Calculated properties

DFT (PBEsol) predicts that Mo₃Zn (Pm3̄n, No. 223) has a logarithmically averaged phonon energy ħω_log of 20.6 meV, a London magnetic penetration depth of the defect-free crystal of 82 nm, a coherence length ξ of the defect-free superconductor of 47 nm, a superconducting gap anisotropy on the Fermi surface of 78 % and an electron–phonon coupling constant times mean square phonon energy of 322 meV².
DFT (PBEsol) gives La₂IrIn₈ (P4/mmm, No. 123) a logarithmically averaged phonon energy ħω_log of 10.3 meV and an electron–phonon coupling constant times mean square phonon energy of 48 meV².
r2SCAN meta-GGA gives PdCuH (P4/mmm, No. 123) a logarithmically averaged phonon energy ħω_log of 36.5 meV, a defect-free London length λL with the r2SCAN functional of 38 nm, a r2SCAN superconducting coherence length in the clean limit of 1559 nm, a superconducting gap variation over the Fermi surface (r2SCAN) of 163 % and a twice the first moment of the Eliashberg function α²F(ω) in r2SCAN of 1278 meV².
DFT (PBEsol) gives B2 HfOs a logarithmically averaged phonon energy ħω_log of 17.5 meV and an electron–phonon coupling constant times mean square phonon energy of 30 meV².
DFT (PBEsol) predicts that Ba₂MgSi (P4/nmm, No. 129) has a logarithmically averaged phonon energy ħω_log of 7.0 meV and an electron–phonon coupling constant times mean square phonon energy of 29 meV².
DFT (PBEsol) gives MgSn₃SbTe₃ (Pm3̄m, No. 221) a logarithmically averaged phonon energy ħω_log of 9.5 meV, a London magnetic penetration depth of the defect-free crystal of 49 nm, a coherence length ξ of the defect-free superconductor of 5751 nm and an electron–phonon coupling constant times mean square phonon energy of 48 meV².
DFT (PBEsol) gives LuYHg₂ (Fm3̄m, No. 225) a logarithmically averaged phonon energy ħω_log of 7.3 meV, a London magnetic penetration depth of the defect-free crystal of 54 nm, a coherence length ξ of the defect-free superconductor of 819 nm and an electron–phonon coupling constant times mean square phonon energy of 44 meV².
DFT (PBEsol) gives RaAgAu (Pmmm, No. 47) a logarithmically averaged phonon energy ħω_log of 6.4 meV and an electron–phonon coupling constant times mean square phonon energy of 14 meV².
DFT (PBEsol) predicts that Zr3TcOs2 (P-3m1) has a logarithmically averaged phonon energy ħω_log of 18.9 meV and an electron–phonon coupling constant times mean square phonon energy of 60 meV².
DFT (PBEsol) gives Li2NbAgB4 (P-6m2) a logarithmically averaged phonon energy ħω_log of 24.6 meV and an electron–phonon coupling constant times mean square phonon energy of 579 meV².
DFT (PBEsol) predicts that BaCuS₂ (P4/nmm, No. 129) has a logarithmically averaged phonon energy ħω_log of 15.9 meV and an electron–phonon coupling constant times mean square phonon energy of 127 meV².
DFT (PBEsol) gives BaPdHg (P6̄m2, No. 187) a logarithmically averaged phonon energy ħω_log of 5.4 meV and an electron–phonon coupling constant times mean square phonon energy of 19 meV².